Simulation summary

## wurtzite aluminum arsenide (P6₃mc)
PET-OMAD-S (machine-learned potential) results
highest zone-centre vibration of the computed cell: 355.1 cm⁻¹

## Sb₂TaNbS₈, isolated sheet
PBE results
highest zone-centre vibration of the computed cell: 335.1 cm⁻¹

## Pb₂Sn₂SSe₂Te (Pmmm)
LDA results
highest zone-centre vibration of the computed cell: 189.3 cm⁻¹

## WMoO₆ (P4mm)
PBE results
highest zone-centre vibration of the computed cell: 990.2 cm⁻¹

## Si₄Sn₃Ge (P4̄3m)
r2SCAN results
highest zone-centre vibration of the computed cell: 366.6 cm⁻¹
energy of mixing from SiSn and SiGe in the F-43m structure: 27.31 meV/atom

## Ag₄GeCS₆ (Cm)
r2SCAN results
highest zone-centre vibration of the computed cell: 936.3 cm⁻¹

## Zr₂HfS₆, isolated sheet
PBE results
highest zone-centre vibration of the computed cell: 327.1 cm⁻¹

## TiGeO₄ (Cmmm)
PBEsol results
highest zone-centre vibration of the computed cell: 798.6 cm⁻¹

## Ag₃CuO₂ (R3̄m)
LDA results
highest zone-centre vibration of the computed cell: 682.2 cm⁻¹
energy of mixing from Cu2O and Ag2O in the Pn-3m structure: -22.90 meV/atom

## gallium antimonide (GaSb)
PBE results
remark: doubtful
highest zone-centre vibration of the computed cell: 207.8 cm⁻¹

## Mg6CoNi2 (P2)
EAM (force field) results
remark: doubtful: it relaxed to a cell whose proportions differ from the given one's by over 8%
highest zone-centre vibration of the computed cell: 319.6 cm⁻¹
energy of mixing from Mg2Ni and Mg2Co in the P6222 structure: 0.084 meV/atom

## Sc2AlInN4 (Pmm2)
LDA results
highest zone-centre vibration of the computed cell: 674.5 cm⁻¹